Computed values

HSE run on La2Ni3Pd4 [No. 69] finished: calculated band gap = 0.00 eV
HSE06+D3 run on ordered InSe0.625S0.375 [No. 8] finished: calculated band gap = 1.38 eV
DFT-LDA run on CuO2Br [No. 166], (11-20) surface, 4.7 Å thick finished: calculated band gap = 0.00 eV
DFT-LDA run on PbGeSn2Se3Te [No. 38] (remark: doubtful: the gap is so narrow that the bands may be crossed or inverted) finished: calculated band gap = 0.11 eV
DFT-LDA run on MnNiSn [F-43m], (110) surface, 8.2 Å film finished: calculated band gap = 0.00 eV
r²SCAN run on Mg2Si [Fm-3m] finished: calculated band gap = 0.44 eV [experiment: band gap 0.77 eV (cubic)]
HSE run on LiSO3F [C2/m], sheet, 2 layers finished: calculated band gap = 8.08 eV
PBEsol+DMFT run on V3Cr [No. 123] finished: calculated band gap = 0.00 eV
HISS run on W2RuNi, slab model of the (100) surface, ~8 Å thick ({110} of the parent tetragonal lattice), outermost Ni replaced by Ir finished: calculated band gap = 0.00 eV
evGW0@r2SCAN run on Zn2SnO4 [No. 65], (110) surface, 4.8 Å thick finished: calculated band gap = 4.89 eV
vdW-DF-cx run on Sc4RuPd2Zn [No. 12] finished: calculated band gap = 0.00 eV
r²SCAN run on Au2CuSn3 [No. 182] finished: calculated band gap = 0.00 eV
MVS run on In6Al2PtO8 [No. 225] finished: calculated band gap = 1.36 eV
r²SCAN run on Zr2PtGe [No. 11] finished: calculated band gap = 0.00 eV
HSE run on Hf4ZrC2N3 [No. 107], (110) surface, 9.1 Å thick finished: calculated band gap = 0.00 eV
r²SCAN run on Ba3SiCl2 [Immm] finished: calculated band gap = 0.00 eV
r2SCAN+SOC run on La3Ga2Ge4 [No. 12], (010) surface, 8.5 Å thick finished: calculated band gap = 0.00 eV
HSE run on BaSnNb2O8 [No. 12] finished: calculated band gap = 5.91 eV
AM05 run on MgZnPb4Sn2Se4S4 [Pm] finished: calculated band gap = 0.35 eV
r²SCAN run on TiMnRhGe, slab model of the (110) surface, t ≈ 13 Å, outermost Ge atoms replaced with Pb finished: calculated band gap = 0.00 eV
HSE06+D3(BJ) run on Ni3GeTe2 [No. 194], two-dimensional structure, 2-layer-thick film finished: calculated band gap = 0.00 eV
r2SCAN+D3(BJ) run on ordered In0.2Ga0.4Al0.4P [No. 119], (100) surface, 7.8 Å thick finished: calculated band gap = 1.38 eV
HSE run on WAlO4 [No. 12] finished: calculated band gap = 2.37 eV
GGA-PBEsol run on TiPt [No. 123], (110) surface, 9.8 Å thick finished: calculated band gap = 0.00 eV
GGA-PBEsol run on Rb2TaCl6 [No. 225], (111) surface, 17.2 Å thick finished: calculated band gap = 0.00 eV
AM05 run on Cs2OsCl6 [Fm-3m] finished: calculated band gap = 0.00 eV
r²SCAN run on K2CdGeO4 [No. 82] finished: calculated band gap = 2.98 eV
r²SCAN run on CaCu2GeSe4 [No. 121], (100) surface, 12.2 Å thick finished: calculated band gap = 1.19 eV
GGA-PBEsol run on PdAu4Ag3 [No. 139], (100) surface, 8.1 Å thick finished: calculated band gap = 0.00 eV
HISS run on WIr3, (100) film, about 9 Å thick ({0001} on the underlying hexagonal axes), with Rh for the outermost Ir finished: calculated band gap = 0.00 eV
r²SCAN run on Zr2PS2 [R-3m], sheet, 2 layers finished: calculated band gap = 0.00 eV
HSE run on HfZrBi [No. 62], (001) surface, 14.2 Å thick finished: calculated band gap = 0.00 eV